First-principles data

At the vdW-DF-C09 level, Ca2ZnIn2 (C2/m) (remark: doubtful: it includes the strain energy of another functional's geometry) shows an E_form of -0.41 eV atom⁻¹.